DFT results

Hf2ZrCN2 in P3m1 was studied in WC (remark: doubtful: it includes the strain energy of another functional's geometry), where its formation energy equals -1.63 eV per atom.